{"compound": "YCo2AlC", "space_group": "Cmcm", "system": "(100) face, film 7.6 angstroms in thickness", "method": "HSE06 hybrid DFT", "remark": "doubtful: it includes the strain energy of another functional's geometry", "surface energy [J/m²]": 2.2}
{"compound": "HfPtCuIn", "space_group": "F-43m", "system": "(110) face, film 4.6 angstroms in thickness", "method": "HSE06 hybrid DFT", "remark": "doubtful: it includes the strain energy of another functional's geometry", "surface energy [J/m²]": 1.5}
{"compound": "PtPd5", "space_group": "C2/m", "system": "(010) face, film 16.5 angstroms in thickness", "method": "r2SCAN+SOC", "remark": "doubtful: it includes the strain energy of another functional's geometry", "surface energy [J/m²]": 1.8}
{"compound": "HfO2", "space_group": "C2/m", "system": "(110) face, film 8.9 angstroms in thickness", "method": "HSE06 hybrid DFT", "surface energy [J/m²]": 0.9}